{"formula": "B-doped wurtzite GaN with B on 25% of cation sites", "case": "0 GPa, Ga₃₆B₁₂N₄₈ quasirandom supercell, single configuration, one polar domain", "xc": "DFT-PBEsol", "remark": "not checked against measurements", "C11 [GPa]": 410, "C12 [GPa]": 142, "C13 [GPa]": 103, "C33 [GPa]": 406, "C44 [GPa]": 110}
{"formula": "wz-GaN:Sr,Zr with 25% Sr and 25% Zr as percentages of all cation sites", "case": "0 GPa, Ga₂₄Sr₁₂Zr₁₂N₄₈ quasirandom supercell, single configuration, one polar domain", "xc": "DFT-PBEsol", "remark": "not checked against measurements", "C11 [GPa]": 174, "C12 [GPa]": 101, "C13 [GPa]": 86, "C33 [GPa]": 144, "C44 [GPa]": 49}
{"formula": "HfO₂ (polar orthorhombic Pca2₁) doped with Dy on 12.5% of the cation sublattice and charge-balanced by vacancies on 3.12% of O sites", "case": "zero stress, single Hf₂₈Dy₄O₆₂ SQS, single domain, axis 1 ∥ long axis, axis 3 ∥ P (fluorite reference)", "xc": "DFT-PBEsol", "remark": "not checked against measurements", "C11 [GPa]": 326, "C22 [GPa]": 369, "C33 [GPa]": 372, "C23 [GPa]": 130, "C13 [GPa]": 113, "C12 [GPa]": 143}
{"formula": "In-doped wurtzite AlN with In on 16.7% of cation sites", "case": "0 GPa, Al₄₀In₈N₄₈ quasirandom supercell, single configuration, one polar domain", "xc": "r2SCAN+rVV10", "remark": "not checked against measurements", "C11 [GPa]": 365, "C12 [GPa]": 135, "C13 [GPa]": 106, "C33 [GPa]": 361, "C44 [GPa]": 104}
{"formula": "polar orthorhombic (Pca21) ZrO2 with Gd on 12.5% of the cation sites and Ta on 12.5% of the cation sites", "case": "stress-free, one quasi-random Zr24Gd4Ta4O64 cell, single domain, axis 1 the long one and 3 along the polarization as counted from fluorite", "xc": "DFT-PBEsol", "remark": "not checked against measurements", "C11 [GPa]": 323, "C22 [GPa]": 357, "C33 [GPa]": 335, "C23 [GPa]": 120, "C13 [GPa]": 100, "C12 [GPa]": 132}
{"formula": "wurtzite GaN with Mg on 4.17% of the cation sites and Nb on 2.08% of the cation sites", "case": "stress-free, one quasi-random Ga45Mg2NbN48 cell, single domain", "xc": "r2SCAN+rVV10", "remark": "not checked against measurements", "C11 [GPa]": 349, "C12 [GPa]": 135, "C13 [GPa]": 100, "C33 [GPa]": 377, "C44 [GPa]": 92}
{"formula": "polar Pca2₁ ZrO₂ with anion-site N at 3.12% and charge-compensating O vacancies at 1.56% of the O sites", "case": "monodomain (001) film under 0% biaxial epitaxial strain, Zr₃₂O₆₁N₂ cell, long axis along 1, polarization (relative to fluorite) along 3", "xc": "r2SCAN+rVV10", "remark": "not checked against measurements", "C11 [GPa]": 376, "C22 [GPa]": 386, "C33 [GPa]": 388, "C23 [GPa]": 131, "C13 [GPa]": 115, "C12 [GPa]": 149}
{"formula": "Hf₀.₂₅Zr₀.₇₅O₂ in the polar orthorhombic phase (space group Pca2_1, No. 29) with uncompensated V_O on 6.25% of O sites", "case": "zero stress, single Zr₂₄Hf₈O₆₀ SQS, single domain, axis 1 ∥ long axis, axis 3 ∥ P (fluorite reference)", "xc": "DFT-r2SCAN", "remark": "not checked against measurements", "C11 [GPa]": 350, "C22 [GPa]": 361, "C33 [GPa]": 330, "C23 [GPa]": 117, "C13 [GPa]": 104, "C12 [GPa]": 141}